Calculated properties

C22H14 (space group P2_1, monoclinic) was studied in r2SCAN+rVV10, where its m_e* equals 4.30 mₑ.

CaCuScTe2Se (space group Cmcm, orthorhombic) was studied in DFT-r2SCAN, where its m_e* equals 0.65 mₑ.

Within DFT-r2SCAN, BaAl2O4 (space group P2_12_12_1, orthorhombic) is found to have a m_e* of 0.47 mₑ.

RbCO2N5 (space group Cc, monoclinic) was studied in DFT-r2SCAN, where its m_e* equals 17.00 mₑ.

C14H9F3N4O (space group P-1, triclinic) was studied in r2SCAN+rVV10, where its m_e* equals 6.60 mₑ.

Within r2SCAN+rVV10, Rb4K2SbAs (space group P-6m2, hexagonal) is found to have a m_e* of 0.17 mₑ.

RbCoNpS3 (space group P2_1/m, monoclinic) was studied in r2SCAN+rVV10, where its m_e* equals 3.10 mₑ.

Within r2SCAN+U, NaGaUCl6 (space group P-31c) is found to have a m_e* of 28.00 mₑ.